Simulation summary

crystal	symmetry	case	functional	result
Cu6Zn5Ge	P2/m	neutral N interstitial, 24-atom cell	HSE06	average DOS within approximately ±0.4 eV of the Fermi level 0.190 states/eV per atom
triclinic I6 Mg2 V1	No. 2	bromine replacing iodine (next to 3 Mg), site fraction 1/24	rVV10	M_tot per cell 12 μ_B; largest single-site spin moment (m_max) 2.737 μ_B